beta-Ga2Se3(100) by r2SCAN (remark: may be polar) -> surface energy 0.47 J/m²
Tl3CdCl5(20-3) [C2/m, no. 12] by r²SCAN+rVV10 -> surface energy 0.23 J/m²
Sc2NiGa2(100) [Amm2, no. 38], ISPIN = 1 by r2SCAN -> surface energy 1.39 J/m²
K2Ag(HF2)I2(021) [C222_1, no. 20] by r²SCAN+rVV10 -> surface energy 0.29 J/m²
Cs3BAs2(111) [C2/c, no. 15] by r²SCAN+rVV10 -> surface energy 0.27 J/m²
Mg2Ir5ZnB2(100) [P4/mbm, no. 127] by r2SCAN -> surface energy 2.22 J/m²
Sc2SiO5(010) [P-1, no. 2] by r2SCAN -> surface energy 1.05 J/m²
Be2SnSiP4 [I-4], (112) surface by r2SCAN (remark: may be polar) -> surface energy 1.20 J/m²
ZrTe2(0001) [P-3m1, no. 164] by vdW-DF-cx -> surface energy 0.23 J/m²
Al3VO6 [P-1], (1-10) surface by r²SCAN+U -> surface energy 1.70 J/m²
NiTe3(0001) [P-3m1, no. 164], ISPIN = 1 by r²SCAN+rVV10 -> surface energy 0.28 J/m²
Ca3LaFe8As8(11-1) [C2/m, no. 12] by r2SCAN -> surface energy 0.68 J/m²
Fe3Co8Si5(211) [Pm-3m, no. 221] by r2SCAN -> surface energy 2.41 J/m²
Ti2NbB4(112) [Imm2, no. 44] by r2SCAN -> surface energy 3.14 J/m²
Zn2VO4(110) [Imma, no. 74] by r2SCAN -> surface energy 0.96 J/m²
TiNiSi [P-62m], (10-10) surface by r2SCAN -> surface energy 2.51 J/m²
La2NiCu2(001) [C2/m, no. 12], ISPIN = 1 by r2SCAN -> surface energy 0.85 J/m²
Cs2CaSnBr6(011) [P2_1/c, no. 14] by r²SCAN+rVV10 -> surface energy 0.24 J/m²
NbPtAl [Cmcm], (101) surface by r2SCAN -> surface energy 2.24 J/m²
BaSrPdTiO6(311) [F-43m, no. 216] by r2SCAN -> surface energy 1.40 J/m²
CsXe34I [P-6m2], (11-20) surface by r²SCAN+rVV10 -> surface energy 0.08 J/m²
ThIr4Pt8 [I4/mmm], (100) surface by r2SCAN -> surface energy 1.76 J/m²
Sr3SiO5(111) [P4/ncc, no. 130] by r2SCAN -> surface energy 1.17 J/m²
Pt3InGe5(051) [Imm2, no. 44] by r2SCAN -> surface energy 0.77 J/m²